PBEsol gives trigonal In₃Pd₂ (P-3m1) (+2% uniaxial strain along [11-20], other dimensions held) a density of states within about 0.2 eV of the Fermi energy of 0.306 states/eV per atom, an elastic strain energy of 3.506 meV atom⁻¹ and a uniaxial stress (tension positive) of 2.747 GPa.